DFT (r2SCAN) run on Sc₂Co₂Zn in Immm finished: volume per atom = 15.6 Å^3/atom
DFT (r2SCAN) run on NbMnRuIr in F4̄3m finished: volume per atom = 15.1 Å^3/atom
DFT (r2SCAN) run on Sc4PdC2 in Cmcm finished: volume per atom = 16.2 Å^3/atom
DFT (r2SCAN) run on MnNbPdSe₄ in Cm finished: volume per atom = 21.0 Å^3/atom
DFT (r2SCAN) run on SrCu8P4 in I4/m finished: volume per atom = 14.9 Å^3/atom
r2SCAN+U run on NaBaVF₆ in P312 finished: volume per atom = 16.4 Å^3/atom
DFT (r2SCAN) run on Fe₂Rh₃Si in Cmmm finished: volume per atom = 13.1 Å^3/atom
r2SCAN+U run on CsCo₂P₆O₁₈ in C2/m finished: volume per atom = 14.3 Å^3/atom
DFT (r2SCAN) run on Rh₃Sb₂Te₂ in P2₁/c finished: volume per atom = 21.7 Å^3/atom
r2SCAN+rVV10 run on K₃Po₂ in C2/c finished: volume per atom = 39.8 Å^3/atom
DFT (r2SCAN) run on LaHfZn₂ in P4/mmm finished: volume per atom = 21.5 Å^3/atom
DFT (r2SCAN) run on Mn₂Pd₅Si in Pbam finished: volume per atom = 14.5 Å^3/atom
DFT (r2SCAN) run on ZrTi₂Al₅ in I4/mmm finished: volume per atom = 16.6 Å^3/atom
r2SCAN+U run on BaAlUO₅ in C2/c finished: volume per atom = 15.9 Å^3/atom
DFT (r2SCAN) run on Sr₅Cu₂N₄ in P4/ncc finished: volume per atom = 21.1 Å^3/atom
DFT (r2SCAN) run on YPd₂Sb₂ in P4/nmm finished: volume per atom = 22.1 Å^3/atom